Simulation summary

## Cs1 Ga1 Mg2 Se4 (I-42m)
PBEsol results
formation energy per atom: -0.96 eV per atom

## As1 I2 O4 Pb2 Sb1 (Amm2)
PBEsol results
formation energy per atom: -1.14 eV per atom